We ran vdW-DF2 on Ba2HgS3 in Pnma and found that its theoretical E_gap is 1.38 eV.
We ran MACE-MPA-0 (machine-learned potential) on Ta3Mn2Ni in Cmmm and found that its heat of formation is -0.21 eV per atom.
When ordered CuBSTe0.5Se0.5 in C2 is calculated with SCAN+rVV10, the theoretical Eg^dir is 1.533 eV.
We ran HLE17 on AlCsS2 in C2/c (-0.75% uniaxial strain parallel to [010]) and found that its electron band mass is 0.40 mₑ.